Calculated properties

According to DD-PBE0 on HSE06 geometries, the complex formed by a strontium-on-hafnium substitution and a titanium-on-hafnium substitution in monoclinic HfO2 (P21/c) (charge -1, spin 1/2, about C1 symmetry, nucleus: Sr with 7 O at 2.27 to 2.55 Å, part of the defect, 4.45 Å from the atom with the most spin) (remark: this charge is never the stable one; the sign means little, as η is near 1) has a quadrupole coupling eQVzz/h of ⁸⁷Sr of 85.8 MHz.

At the DD-r2SCAN level, the complex formed by a carbon-on-oxygen substitution and a lithium interstitial defect in α-quartz SiO2 (total magnetic moment 0 μB for q = +3 and 1 μB for q = +2) (remark: the same atoms are lower as another defect; one charge is never the lowest (negative U); the pair isn't bound at some charges; an unsure charge correction; such values missed their lab check) shows an emission width at 0 K (electron capture at charge +3) of 0.82 eV and an emission width at 0 K (hole capture at charge +2) of 0.81 eV.

At the r2SCAN on HSE06 geometries level, the complex formed by a lanthanum-on-aluminum substitution and a copper interstitial defect in sapphire (Al2O3) (charge 0, spin 1/2, about C1 symmetry, nucleus: O with 4 Al at 1.87 to 2.09 Å, 3.32 Å from the atom with the most spin) (remark: this charge is never the stable one; in a test radical the isotropic part was over 25% off the all-electron value) shows an isotropic ¹⁷O hyperfine coupling a of -29.9 MHz and an axial ¹⁷O hyperfine coupling b (A∥ = a + 2b) of -2.74 MHz.